crystal, case, theory, remark, result
gaseous ScCl3(NMe3), name: trichloro(trimethylamine)scandium, PBE0-D3(BJ)//ωB97X-D3(BJ), not checked against measurements, IE_v 10.28 eV; AIE (cation is a loosely bound fragment complex) 9.01 eV; electron affinity (adiabatic) 0.45 eV; vertical electron detachment energy of the anion 1.12 eV
gaseous PH(NEt2)2, name: bis(diethylamino)phosphine, PBE0-D3(BJ)//ωB97X-D3(BJ), not checked against measurements, IE_v 7.51 eV; adiabatic ionization energy (AIE) 6.87 eV
gaseous La(OAc)3, name: tris(acetato)lanthanum, B2GP-PLYP-D3(BJ)//ωB97X-D3(BJ), not checked against measurements; an electronic state is unsure, IE_v 10.76 eV
gaseous Mg(OH)(acac), name: (acetylacetonato)(hydroxo)magnesium, r²SCAN-D4//ωB97X-D3(BJ), not checked against measurements, IE_v 8.47 eV; adiabatic ionization energy (AIE) 8.35 eV; electron affinity (adiabatic) 0.38 eV; vertical electron detachment energy of the anion 0.63 eV
gaseous Se(NH2)(OtBu), name: amido(tert-butoxo)selenium, ωB97M-V//ωB97X-D3(BJ), not checked against measurements, IE_v 8.45 eV; adiabatic ionization energy (AIE) 7.81 eV; electron affinity (adiabatic) 0.24 eV
gaseous V(NtBu)Br3, name: tribromo(tert-butylimido)vanadium, B2GP-PLYP-D3(BJ)//ωB97X-D3(BJ), not checked against measurements; the double hybrid and the other functionals disagree; spin-contaminated, IE_v 11.04 eV; electron affinity (adiabatic) 1.51 eV; vertical electron detachment energy of the anion 1.81 eV
gaseous SbMe2Ph, name: dimethyl(phenyl)antimony, PBE0-D3(BJ)//ωB97X-D3(BJ), not checked against measurements, IE_v 8.24 eV; adiabatic ionization energy (AIE) 7.54 eV
gaseous Si(OMe)3(dmae), name: (2-dimethylaminoethoxy)trimethoxysilane, r²SCAN-D4//ωB97X-D3(BJ), not checked against measurements, IE_v 7.69 eV; adiabatic ionization energy (AIE) 6.99 eV
gaseous ScEt3, name: triethylscandium, CCSD(T)//ωB97X-D3(BJ), not checked against measurements, IE_v 7.95 eV; adiabatic ionization energy (AIE) 7.23 eV; AEA (anion rearranges) 0.44 eV; vertical detachment energy of the rearranged anion 0.86 eV